r2SCAN on r2SCAN+rVV10 geometries gives one HF molecule in borosilicate glass (BSG) with 4 B atoms per 15 Si atoms (Si₃₀B₈O₇₂ cell) (at one cell's bottleneck, in a ring of 8 Si, 2 B and 10 O atoms, centred 2.1 Å from the nearest atom of the undisturbed glass, closest contact H to O 1.46 Å) (remark: not checked against measurements; the glass is a bond-switching model) a barrier to permeation (highest point of the easiest path through the glass, relative to the free gas) of 0.29 eV and a barrier to diffusion (highest point of the easiest path through the glass, relative to the lowest site) of 0.67 eV.
r2SCAN+rVV10 gives polar orthorhombic (Pca21) HfO₂ with Sr on 3.12% of the cation sites and Nb on 6.25% of the cation sites (zero stress, single Hf₂₉Nb₂SrO₆₄ SQS, homogeneous polarization switching via Pbcm, O ions crossing the cation planes) a mean travel of the anions relative to the cations of 0.689 Å and an effective charge of an anion over its travel of -2.04 e.
RPBE//rev-vdW-DF2 predicts that the reaction Rh(acac)(cod)* → Rh(acac)* + cod* on Rh(111) precovered with 23.5 B per nm² (1.57 nm² cell, acac: acetylacetonate, cod: 1,5-cyclooctadiene) (remark: the surface itself rearranges; an adsorbed state may be short-lived; the layer has a lower arrangement that the search missed; the barrier may be far too high, as the path may not begin at the reactant's lowest pose; the layer rearranges into a higher form than its reference, and a lower one may exist; the search may have missed a lower arrangement of the layer; the path may rise further; only an estimate, as no saddle converged) has an activation barrier from the adsorbed reactant of 0.42 eV.
r2SCAN+rVV10 gives polar orthorhombic (Pca21) Hf₀.₅Zr₀.₅O₂ with Sn on 6.25% of the cation sites ((001) film, -2% biaxial strain, Hf₁₅Zr₁₅Sn₂O₆₄ SQS cell, homogeneous polarization switching with polar and spacer layers interchanged) (remark: this method missed its lab check; real films switch at far lower fields) an intrinsic coercive field from the path's steepest slope (forward) of 15.8 MV/cm and an intrinsic coercive field from the path's steepest slope (backward) of 15.7 MV/cm.